MACE-MPA-0 (machine-learned potential) predicts that PbSrRu<sub>2</sub>O<sub>6</sub> (space group No. 225) (remark: without LO-TO splitting) has a highest-frequency Γ mode without LO–TO splitting of 644 cm⁻¹.

PBEsol gives trigonal Ti<sub>2</sub>C (space group No. 166) ((10-10)-plane biaxial strain: -1.5%, cell clamped out of plane) a density of states within about 0.2 eV of the Fermi energy of 0.571 states/eV per atom, an average Fermi velocity of 3.078 10⁵ m/s, an energy difference ΔE with respect to the unstrained lattice of 8.132 meV/atom and a mean biaxial stress (tension positive) of -5.642 GPa.

PBE gives PtNi2 (space group I4/mmm) a density of 13.70 g/cm^3, an average nearest-neighbor distance of 2.529 angstrom, an a-axis length of 2.685 angstrom, a unit-cell parameter c of 10.51 angstrom and a Ni-site bond length averaged over the 12 nearest neighbours of 2.600 angstrom.

rigid-ion Morse (force field) gives MgCoO<sub>2</sub> (space group No. 31) (remark: not the ground state) a frequency of the lowest Γ-point optical mode (negative values denote imaginary frequencies) of 106.2 cm⁻¹.

PET-MAD-S 1.6 (machine-learned potential) gives Ge<sub>4</sub>SSe<sub>3</sub> (space group No. 123) (remark: without LO-TO splitting) a highest-frequency Γ mode without LO–TO splitting of 192 cm⁻¹.

PBEsol gives Pb<sub>3</sub>S<sub>2</sub>Se (space group No. 164) (uniaxially strained by +1.5% along [11-20]) an average strain perpendicular to the loading direction of -0.473 %.

PBE predicts that Sr<sub>2</sub>RuNbO<sub>6</sub> (space group No. 123) has an average volume per atom of 13.0 A^3/atom.

PBE gives NiWF<sub>6</sub> (space group No. 148) (remark: doubtful: the gap is so narrow that the bands may be crossed or inverted) a calculated min. direct gap of 0.036 eV.

mBJ gives Sr<sub>2</sub>SnS<sub>4</sub> (space group No. 40) ((010) plane strained biaxially by -2.4%) (remark: doubtful) a hole effective mass (harmonic mean over directions) of 0.974 m_e.

PBE+D3(BJ) gives InGaAlP<sub>3</sub> (space group No. 8) an electron effective mass of 0.36 m_e.

PBEsol predicts that WMoS4 (space group Pm) (+2.4% biaxial strain in the (001) plane, other dimensions held) has a density of states within about 0.4 eV of the Fermi energy of 0.329 states/eV per atom.

r²SCAN predicts that Ca<sub>2</sub>ZrTiO<sub>6</sub> (space group No. 123) has a frequency of the lowest Γ-point optical mode (negative values denote imaginary frequencies) of -200.3 cm⁻¹.

PBEsol predicts that Ge<sub>3</sub>C (space group No. 115) ((110) plane strained biaxially by -1.2%) has an a-axis length of 3.616 angstrom, a unit-cell parameter c of 10.17 angstrom, a density of 5.744 g/cm^3, an average nearest-neighbor distance of 2.180 angstrom, a shortest Ge–X distance (X in the first shell) of 2.067 angstrom and a maximum distance from Ge to its first-shell neighbors of 2.366 angstrom.

PBEsol gives Cs<sub>3</sub>BrI<sub>2</sub> (space group No. 12) a hole effective mass (harmonic mean over directions) of 1.070 m_e.

PBEsol predicts that InGa<sub>2</sub>AlP<sub>4</sub> (space group No. 115) (+4.5% axial strain along [001] at fixed cross-section) has an average nearest-neighbor distance of 2.423 angstrom, a shortest Ga–X distance (X in the first shell) of 2.400 angstrom and a maximum distance from Ga to its first-shell neighbors of 2.412 angstrom.

PET-OMat-S (machine-learned potential) gives HfZrN<sub>2</sub> (space group No. 187) (uniaxially strained by -1.6% along [1-100]) an average volume per atom of 11.8 A^3/atom.